r²SCAN run on SrPbF6 in R-3 (remark: without LO-TO splitting) finished: ω_max(Γ) = 550 cm^-1